r2SCAN-D4//rev-vdW-DF2 gives solid C4H9F3Si (SMILES C[Si](C)(C)C(F)(F)F) (2 formula units per primitive cell of the P21/m molecular crystal) (remark: the same calculation in rev-vdW-DF2 missed its lab check on differences between like compounds) a static sublimation energy (no vibrations) of 50.9 kJ/mol, a sublimation enthalpy at 298 K of 45.8 kJ/mol and a D4 dispersion part of the static sublimation energy of 27.5 kJ/mol.
B2GP-PLYP-D3(BJ)//ωB97X-D3(BJ) gives the gas-phase dissociative electron attachment e⁻ + MoCl(NCMe)2 → MoCl(NCMe)⁻ + MeCN (NCMe: acetonitrile) (remark: not checked against measurements) a thermochemical threshold energy at 0 K of -0.29 eV.
PBEsol ΔSCF on r2SCAN+rVV10 geometries predicts that a surface O atom (bonded to 3 Hf, and to Hf of the adsorbate; 1.2 Å below the adsorbate-free surface's top heavy atom) beside the adsorbed product of the step O-H* + Hf(MeCp)2Me(OMe) → O-Hf(MeCp)Me(OMe)* + MeCpH on HfO₂(1̄11) (monoclinic, hydroxylated, 2.3 terminal OH nm⁻² + 2.3 bridging OH nm⁻²) (adsorbate coverage of 0.76 per nm²) (remark: its lab check passed, but had no case like this; the product may have lower forms) has a core-level O 1s binding energy (from the vacuum level of the adsorbate-free surface, calibrated to one measured line) of 535.33 eV and a core-level O 1s binding-energy shift (relative to the substrate's own line) of -0.02 eV.
r2SCAN+rVV10 gives diethyl disulfide adsorbed on bare Mo(110) (1.12 nm² cell) a shortest distance from the molecule's S to the surface's Mo of 2.38 Å, an elongation of the molecule's most stretched S-S bond on adsorption of 14 % and a net Bader charge of the adsorbed molecule of -0.58 e.
r2SCAN+rVV10 predicts that a loss peak (mostly the O-H stretch of OH bonded to Ge) in the infrared difference spectrum (after less before, reacting groups only, field normal to the surface, 20 cm-1 line width) of the step O-H* + HfCl4 → O-HfCl3* + HCl on Ge(100)-(2×1), with one OH and one H on each dimer, and every OH on the same side of the row (1.3 nm² cell) (remark: not checked against measurements; this method's intensities are noisy on Si and Ge, and weak ones by twofold or more; the product may have lower forms) has an infrared intensity lost (per cell, as that of one line of the same height) of 69 km/mol.
r2SCAN with HSE06 band edges predicts that Hf substituting for Al (Hf_Al) in YAG (YAG) in Ia3̄d (site 16a, first shell 6 × O at 1.92 Å on average, μi = μi(elemental)) (remark: not checked against measurements) has a formation energy with Fermi level in mid gap of -1.46 eV and a most stable charge with Fermi level in mid gap of 1 e.
r2SCAN gives Al on Ga's site at the I2 stacking fault on (0001) in GaN in P63mc (charge 0) (remark: not checked against measurements) a segregation energy (on the site nearest the fault plane, negative if bound) of 0.016 eV, a segregation energy (on the lowest site near the fault, negative if bound) of 0.001 eV and a change in the fault energy per 1% of sites (estimated for a dilute random solution) of 0.5 mJ/m².
ωB97M-V/SMD//B3LYP-D4 gives water attack on the SiN_x model cluster Si(OH)₂F-NHSiH₃ in the aqueous phase with rupture of the Si–N bond (in neat water with 3 additional explicit waters, associative route) (remark: this method missed its lab check) an electronic energy of the third intermediate relative to the separated reactants (adduct) of -62.6 kJ/mol, an electronic energy of the fourth transition state relative to the separated reactants (Si-N breaks) of -45.8 kJ/mol and an electronic energy of the product complex relative to the separated reactants of -68.8 kJ/mol.